DFT results

RPBE//r2SCAN+rVV10 gives the etch step (*O)2Si(OH)2 + H2O(g) → (*O)Si(OH)3 + *OH (H2O breaking the Si-O back bond, with a neighbouring group of the surface as the proton's relay; once the site has reacted with 1 H2O) on non-crystalline SiO2 with free OH at an areal density of 1.4 nm⁻² (reaction site: Si, initial bonds to O: 1.61, 1.62, 1.63 and 1.63 Å, bond broken: 1.63 Å, cell area: 1.45 nm²) (remark: not checked against measurements; one patch of a glass that a learned potential made; one site of one small amorphous model; the surface is metastable, as it has a lower form) an adsorption energy E_ads before reaction (negative = exothermic) of -0.01 eV, an E_rxn (product minus isolated reactants) of 0.24 eV and an energy of reaction from isolated reactants to product at the most favorable site sampled of -0.39 eV.

r2SCAN + T-matrix gives the point defect As_{O} in zinc oxide (ZnO) (zero net charge, N↑ − N↓ = 1) (remark: not checked against measurements; leaves out scattering by the defect's spin or reorientation) a lowest resonant phonon-scattering frequency, sharp or broad, from the scattering phase shifts of 1.9 THz.